r2SCAN gives Ho₃CuGeS₇ (space group P6₃) an in-plane (ab) electron effective mass of 1.0 mₑ and a c-axis electron effective mass of 0.44 mₑ.